Within HSE06, the (110) surface plane of α-CsCl (Pm-3m, cubic) (5.6-Å-thick slab) is found to have an E_vac − E_CBM of 0.98 eV.
Within MACE-MPA-0 (machine-learned potential), Mg2ZnCd3O6 (Cm, monoclinic) is found to have a bulk modulus B_0 of 98 GPa.